Within DD-r2SCAN, substitutional iron on the zirconium site (Fe_Zr) in baddeleyite (ZrO2) (total spin moment of 5 μB in the +1 charge state and 4 μB in the 0 charge state) (remark: the spin is unsure) is found to have a (0/+1) thermodynamic transition level above the valence band edge of 1.18 eV and a donor ionization energy (0/+1) of 4.83 eV.
Within DD-r2SCAN, a pair made of substitutional aluminum on the zirconium site and substitutional tantalum on the hafnium site (Al_Zr–Ta_Hf) in ordered Hf0.5Zr0.5O2 (space group Pc) (ordered alloy, lowest-energy configuration for each charge state) (remark: its two charges lie on unlike sites or axes; not checked against measurements) is found to have an acceptor ionization energy (-1/0) of 5.27 eV, a rate of change with pressure of E_T − E_V for the (0/-1) level of 10 meV/GPa and a d[E_C − ε(0/-1)]/dP of 3 meV/GPa.
Substitutional erbium on the barium site (Er_Ba) in tetragonal BaTiO3 (space group P4mm) was studied in r2SCAN with HSE06 band edges + a hydrogenic model with r2SCAN's band mass (remark: the perfect host is probably unstable at 0 K; the host's gap is unsure; this method missed its lab check; 4f levels left out), where its (0/+1) thermodynamic transition level above the valence band edge equals 3.31 eV and its donor ionization energy (0/+1) equals 0.00 eV.
Nickel at an interstitial site (Ni_i) in ordered AlSb0.5As0.5 (space group P-4m2) (alloy with ordered site occupancies) was studied in hybrid DFT (HSE06) (remark: a lower state may be missing; spin-orbit coupling matters here, and is left out; less sure for a partly filled d or f shell; this method missed its lab check), where its (0/+1) thermodynamic transition level above the valence band edge equals 0.47 eV and its donor ionization energy (0/+1) equals 0.87 eV.
Within hybrid DFT (HSE06), a pair made of substitutional gallium and substitutional platinum (Ga_Si–Pt_Si) in diamond cubic Si (most stable geometry for each charge state) (remark: the spin is unsure) is found to have an acceptor ionization energy (-1/0) of 0.75 eV, a rate of change with pressure of E_T − E_V for the (0/-1) level of -6 meV/GPa and a d[E_C − ε(0/-1)]/dP of -12 meV/GPa.
Within DD-r2SCAN, C on O's site next to N on O's site in HfO2 (space group Pca21) (in its lowest form at each charge) (remark: its two charges lie on unlike sites or axes; not checked against measurements) is found to have a (+1/+3) thermodynamic transition level above the valence band edge of 3.27 eV, a rate of change with pressure of E_T − E_V for the (+3/+1) level of -6 meV/GPa and a d[E_C − ε(+3/+1)]/dP of 18 meV/GPa.
Within DFT (r2SCAN), substitutional tungsten on the aluminum site (W_Al) in α-Al2O3 (total spin moment of 1 μB in the -2 charge state and 0 μB in the -3 charge state) (remark: one charge is never the lowest (negative U); a lower state was found; this method missed its lab check) is found to have a (-3/-2) thermodynamic transition level above the valence band edge of 6.73 eV and a (-3/-2) thermodynamic transition level below the conduction band edge of 0.42 eV.
Within DD-r2SCAN, a pair made of substitutional scandium on the silicon site and a silicon-on-carbon antisite (Sc_Si–Si_C) in 4H-SiC (most stable geometry for each charge state) (remark: its two charges lie on unlike sites or axes; not checked against measurements) is found to have a (0/+1) thermodynamic transition level above the valence band edge of 0.92 eV, a rate of change with pressure of E_T − E_V for the (+1/0) level of 33 meV/GPa and a d[E_C − ε(+1/0)]/dP of -30 meV/GPa.
A pair made of substitutional beryllium on the aluminum site and a nitrogen vacancy defect (Be_Al–Vac_N) in w-AlN (total spin moment of 0 μB in the +2 charge state and 1 μB in the +1 charge state) was studied in DFT (r2SCAN) (remark: this method missed its lab check), where its (+1/+2) thermodynamic transition level above the valence band edge equals 0.94 eV and its (+1/+2) thermodynamic transition level below the conduction band edge equals 3.97 eV.